First-principles data

DFT-PBEsol run on monoclinic Sc4InN5(100) slab [C2/m, No. 12], 18.4 Å slab finished: workfunction = 3.4 eV
EAM (force field) run on hexagonal Co4Cu3Ag [P-6m2, No. 187] finished: polycrystalline shear modulus in the Voigt-Reuss-Hill approximation = 43.21 GPa, VRH-averaged elastic modulus E = 117.2 GPa, second-order elastic constant C11 = 194.3 GPa, second-order elastic constant C12 = 119.7 GPa, second-order elastic constant C13 = 86.01 GPa, second-order elastic constant C33 = 249.8 GPa